## Sc2 Te3(001) surface (Fddd), 18.2 Å thick layer
hybrid DFT (HSE06) results
VBM depth below vacuum: 5.22 eV